Within DFT-r2SCAN, tetragonal CdHg<sub>2</sub> (110) (I4/mmm, No. 139) is found to have an E<sub>surf</sub> of 0.29 J/m^2. rhombohedral AgF<sub>2</sub>I (R-3m, No. 166) was studied in r2SCAN+D4, where its heat of formation equals -0.94 eV per atom. Within DFT-r2SCAN, orthorhombic CHfN<sub>4</sub>Th (Cmcm, No. 63) is found to have a density of 8.34 g/cm3, an E<sub>compound</sub> − E<sub>competing</sub> phases of 55 meV/atom and an E<sub>coh</sub> of 6.91 eV per atom. Within DFT-r2SCAN, cubic CaPb (Pm-3m, No. 221) is found to have a V/N of 30.1 Å3/atom. tetragonal Cd<sub>2</sub>H<sub>2</sub>La<sub>2</sub>Sr (I4/mmm, No. 139) was studied in DFT (LDA), where its V/N equals 22.7 Å3/atom. Within PBEsol, for the best-conducting or the mean polarisation, trigonal N<sub>3</sub>Sc<sub>2</sub>Ti (P-3m1, No. 164) (wavelength: 633, thickness: 10) (remark: above a zero of ε1 at 1.54 eV that is too damped to count) is found to have a lowest plasmon energy (best-conducting or mean polarization) of 13.10 eV. rhombohedral CsF<sub>3</sub>Sn (R3c, No. 161) was studied in r2SCAN+rVV10, where its heat of formation equals -2.71 eV per atom. orthorhombic AsPdS (Pmn2<sub>1</sub>, No. 31) was studied in r2SCAN, from the optical spectrum, where its free-carrier plasma energy equals 4.01 eV. Within r2SCAN+rVV10, tetragonal FI<sub>2</sub>Rb (P4/mmm, No. 123) is found to have a V/N of 34.2 Å3/atom. Within DFT-r2SCAN, tetragonal H<sub>2</sub>Hf<sub>2</sub>Ni (I4/mmm, No. 139) (remark: the magnetic order is undecided) is found to have a magnetic moment of 0.00 μB/atom. orthorhombic Cl<sub>3</sub>K<sub>2</sub>Na (Cmmm, No. 65) was studied in DFT-r2SCAN, where its electronic part of the relative permittivity (ε<sub>el</sub>) equals 2.29, its minimum optical vibrational frequency equals 35 cm^-1, its highest zone-centre vibrational frequency including the LO shift equals 234 cm^-1 and its vibrational frequency of sodium moving in phase with its own copies equals 100 cm^-1. Cs2CdO2 (I4/mmm) was studied in r2SCAN+rVV10, where its electron density-of-states effective mass equals 0.89 m0, its electron effective mass in the lightest direction equals 0.38 m0, its electron effective mass in the heaviest direction equals 1.53 m0, its splitting between the lowest and next conduction bands at the conduction band minimum equals 1.89 eV, its density of states effective mass of holes m<sub>dh</sub> equals 5.21 m0 and its lowest hole effective mass in any crystal direction equals 1.89 m0. Within r2SCAN+rVV10, tetragonal La<sub>2</sub>ScSi<sub>2</sub> (P4/mbm, No. 127) is found to have a maximum local magnetic moment of 0.14 μ_B, a saturation magnetisation μ_0M_s of 0.04 T and a magnitude of the spin polarization at the Fermi level of 8 %. rhombohedral BeCs<sub>4</sub>P<sub>2</sub> (R-3m, No. 166) was studied in r2SCAN+rVV10, where its isochoric thermal pressure coefficient γ<sub>V</sub> at 300 K from r²SCAN equals 1.27 MPa/K and its adiabatic temperature change with pressure dT_ad/dP (300 K, r2SCAN with dispersion) equals 24.1 K/GPa. In experiments on AsRhSb (P21/c), the band gap is 0.4 eV (ceramic, 300 to 500 K, thermal gap, approximate, resistivity vs temperature). Within DFT-HSE06, monoclinic AsRhSb (P2<sub>1</sub>/c, No. 14) is found to have a calculated band-gap energy of 0.59 eV. Within DFT-HSE06, rhombohedral HLa<sub>2</sub>P<sub>3</sub>Sr<sub>2</sub> (R-3m, No. 166) is found to have a magnetic moment of 0.00 μB/atom.